{"formula": "O diffusion along the Σ3 (110) twist grain boundary in bcc Mo", "xc": "DFT (r2SCAN)", "remark": "this method missed its lab check", "migration barrier of the interstitial O (along [1-12]) [eV]": 0.97, "migration barrier of the interstitial O (along [1-1-1]) [eV]": 1.05}
{"formula": "intergranular oxygen diffusion along the Σ3(112)[1-10] symmetrical tilt boundary in fcc rhodium", "xc": "RPBE", "remark": "the same calculation in r2SCAN missed its lab check", "migration barrier of the interstitial O (along [1-10]) [eV]": 0.46, "migration barrier of the interstitial O (along [11-1]) [eV]": 1.26}